Simulation summary

formula	theory	remark	computed Tauc gap [eV]
glassy SiAsSe (atomic ratio Si:As:Se = 21:13:66)	r2SCAN with HSE06's shift	a learned potential made the glass; this method failed a lab check: Tauc gap, between like materials	2.155